{"formula": "bare Mo(110) versus amorphous Si2N2O with 1.7 NH2, 3.4 OH and 3.4 NH per nm²", "case": "initial uptake of MoOCl4 with no inhibitor, 10 Pa precursor partial pressure", "xc": "transition-state theory on r2SCAN+rVV10 (no better than guessing on published processes)", "remark": "this method missed its lab check on sticking probabilities; first steps on ideal surfaces, not a film's selectivity; one patch of a glass that a learned potential made; the slab has a lower form; this approach missed its lab check on selectivity; uptake on Mo(110) may be too high", "lg of the substrate-to-substrate uptake rate ratio, Mo(110) divided by Si2N2O, T = 250 °C": 0.0, "lg of the substrate-to-substrate uptake rate ratio, Mo(110) divided by Si2N2O, T = 400 °C": 0.5, "lg of the substrate-to-substrate uptake rate ratio, Mo(110) divided by Si2N2O, T = 550 °C": 1.2}